{"formula": "Ti3Ni2 intermetallic", "sg": "P4/mmm, tetragonal", "case": "(110) facet, slab thickness = 6.3 Å", "xc": "PBEsol", "workfunction [eV]": 4.01}
{"formula": "Pt3PdTe3Se5", "sg": "R3, rhombohedral", "xc": "PBEsol", "remark": "doubtful: differences from other cells or methods may come from unequal k-meshes, smearings or other settings", "modulus of rigidity (Hill average) [GPa]": 32.16, "modulus of elasticity (Hill average) [GPa]": 88.09}
{"formula": "palladium silver boride Pd6Ag2B", "sg": "Fm-3m, cubic", "case": "(111) facet, slab thickness = 9.3 Å", "xc": "PET-OMat-S (machine-learned potential)", "surface formation energy [J m-2]": 1.10}
{"formula": "FeBi2F8", "sg": "C2/m", "case": "(001) surface, 8.8 Å film", "xc": "HSE06", "net spin moment [μ_B/atom]": 0.36}
{"formula": "Bi2Ba6K3SbO3", "sg": "C2/m, monoclinic", "xc": "r2SCAN", "harmonic mean of the directional hole effective masses [m_e]": 0.204, "energy relative to the composition-weighted average of KBa2BiO and KBa2SbO in their P4/mmm forms [meV/atom]": 0.281}
{"formula": "manganese iridium chloride MnIrCl6", "sg": "C2, monoclinic", "case": "nanosheet, 2 monolayers", "xc": "LDA", "highest spin moment of any atom [Bohr magnetons]": 3.673}
{"formula": "Sn3Pb4Se2Te5", "sg": "Cm, monoclinic", "case": "neutral vacancy on the tin sublattice (site 3 of 3), 42-atom supercell, referenced to the pure elements", "xc": "HSE06", "remark": "doubtful: it includes the strain energy of another functional's geometry", "defect formation energy [eV]": 0.70}
{"formula": "Sr2AgZn intermetallic", "sg": "P4/mmm, tetragonal", "xc": "r2SCAN", "electronic density of states near the Fermi level (within about 0.2 eV) [states/eV per atom]": 0.793, "average Fermi velocity [10⁵ m/s]": 4.995}
{"formula": "Al3P2As", "sg": "P-4m2", "case": "neutral Al vacancy (site 2 of 4), 48-atom cell", "xc": "HSE06", "remark": "doubtful: the cell, or its vacuum, may be too small for this result", "calculated max. energy gap near E_F [eV]": 1.440}
{"formula": "barium palladium boride BaPd4B", "sg": "Pnma, orthorhombic", "case": "neutral palladium self-interstitial, cell size N_atoms = 24", "xc": "r2SCAN", "electronic density of states near the Fermi level (within about 0.4 eV) [states/eV per atom]": 0.277}
{"formula": "hafnium diantimonide", "sg": "P4/nmm, tetragonal", "xc": "HISS", "electronic density of states near the Fermi level (within about 0.4 eV) [states/eV per atom]": 0.268}
{"formula": "calcium yttrium selenide CaY2Se4", "sg": "Imma, orthorhombic", "case": "(110) facet, slab thickness = 8.7 Å", "xc": "HSE06", "average distance from each atom to its closest neighbor [Å]": 2.815, "z_max − z_min of the slab's atomic positions [Å]": 7.064, "minimum atomic pair distance r_min [Å]": 2.764}
{"formula": "Cs2SeTe2", "sg": "Cmc21", "xc": "r2SCAN", "electron effective mass m* [m_e]": 0.43}
{"formula": "Ir4Cu", "sg": "I4/m", "case": "(101) surface, 6.4 Å film", "xc": "r2SCAN", "workfunction [eV]": 4.88}
{"formula": "palladium gold phosphide Pd3AuP8", "sg": "R-3, rhombohedral", "case": "neutral oxygen interstitial defect, 24-atom supercell, referenced to the pure elements", "xc": "HSE06", "remark": "doubtful: it includes the strain energy of another functional's geometry", "defect formation energy [eV]": -0.26}
{"formula": "TaPtZn2 intermetallic", "sg": "P4mm, tetragonal", "case": "(110) facet, slab thickness = 4.0 Å", "xc": "r2SCAN", "average distance from each atom to its closest neighbor [Å]": 2.616, "z_max − z_min of the slab's atomic positions [Å]": 2.662, "minimum atomic pair distance r_min [Å]": 2.594}
{"formula": "strontium iron nitride SrFeN2", "sg": "Cmce, orthorhombic", "xc": "PBEsol", "V/N [Å³/atom]": 13.6}
{"formula": "strontium magnesium rhodium oxide Sr2MgRhO6", "sg": "R-3, rhombohedral", "xc": "LDA", "remark": "not the ground state", "electronic density of states near the Fermi level (within about 0.4 eV) [states/eV per atom]": 0.635, "highest spin moment of any atom [Bohr magnetons]": 0.001}
{"formula": "Fe2Al intermetallic", "sg": "I41/amd, tetragonal", "case": "(001) facet, slab thickness = 5.6 Å", "xc": "PBEsol", "net spin moment [μ_B/atom]": 1.41}
{"formula": "TiZrHfTe4Se2", "sg": "Cm, monoclinic", "xc": "r2SCAN+D3(BJ)", "formation energy per atom [eV per atom]": -1.12}
{"formula": "SrAg7Zn5 intermetallic", "sg": "C2, monoclinic", "xc": "r2SCAN", "cell parameter a [Å]": 10.67, "unit-cell parameter b [Å]": 9.392, "unit-cell parameter c [Å]": 5.187}
{"formula": "LaGa2Si2", "sg": "P-3m1", "case": "(11-20) surface, 12.8 Å film", "xc": "HSE06", "electronic density of states near the Fermi level (within about 0.2 eV) [states/eV per atom]": 0.401}
{"formula": "HfSeTe", "sg": "C2/m, monoclinic", "case": "neutral vacancy on the tellurium sublattice, 36-atom supercell, referenced to the pure elements", "xc": "r2SCAN+D3(BJ)", "defect formation energy [eV]": 3.08}
{"formula": "In4Se3S", "sg": "Pm, monoclinic", "case": "neutral vacancy on the sulfur sublattice, 32-atom supercell, referenced to the pure elements", "xc": "r2SCAN+rVV10", "remark": "doubtful: it includes the strain energy of another functional's geometry", "defect formation energy [eV]": 2.81}
{"formula": "MnPdCo5Ni", "sg": "Amm2", "xc": "PBEsol", "formation energy per atom [eV per atom]": 0.09}
{"formula": "Sc4BBrCl4", "sg": "C2/m, monoclinic", "case": "neutral boron on the chlorine site (4-fold site), cell size N_atoms = 30", "xc": "HISS", "electronic density of states near the Fermi level (within about 0.4 eV) [states/eV per atom]": 0.240}
{"formula": "Rb2MgZn2Se4", "sg": "C2/m", "xc": "r2SCAN+rVV10", "V/N [Å³/atom]": 25.9}
{"formula": "PtCuAl intermetallic", "sg": "F-43m, cubic", "case": "(110) facet, slab thickness = 6.1 Å", "xc": "r2SCAN", "surface formation energy [J m-2]": 1.30}
{"formula": "TaPd intermetallic", "sg": "P4/nmm, tetragonal", "case": "molybdenum atom occupying a palladium lattice site, 1/16 substitution", "xc": "r2SCAN", "substitution energy [eV]": 1.54}
{"formula": "GdCu2In intermetallic", "sg": "Fm-3m, cubic", "xc": "LDA", "calculated energy band gap [eV]": 0.00}
{"formula": "sodium magnesium antimonide NaMgSb", "sg": "P4/nmm, tetragonal", "case": "(100) facet, slab thickness = 11.5 Å", "xc": "PBEsol", "surface formation energy [J m-2]": 0.54}
{"formula": "HfCu2", "sg": "P6/mmm", "xc": "HLE17", "electronic density of states near the Fermi level (within about 0.2 eV) [states/eV per atom]": 0.496, "average Fermi velocity [10⁵ m/s]": 4.281}